Computed values

theta-Al2O3 (C2/m), (001) surface, 16.4 Å film | rigid-ion Morse (force field) | surface energy σ: 2.5 J/m2 [lab value: Al2O3 (phase not stated): mean surface energy = 0.905 J/m² (face)]
Cu3Au-type MnPt3 (111), 11.2 Å film | PBEsol | surface energy σ: 2.0 J/m2
tetragonal PdAu (110) (P4/nmm), 8.1 Å film | r²SCAN (remark: doubtful: it includes the strain energy of another functional's geometry) | surface energy σ: 1.4 J/m2
monoclinic Al4SiO8 (001) (C2/m), 22.1 Å film | RPBE (remark: doubtful: it includes the strain energy of another functional's geometry) | surface energy σ: 1.7 J/m2